r²SCAN shifted to the HSE06 gap predicts that Sr₇SnN₆ (strontium tin nitride) in No. 60 has a refractive index along the a axis at 589 nm of 2.65, a n_b(589 nm) of 2.64 and a refractive index n in the crystallographic c direction at λ = 589 nm of 2.65.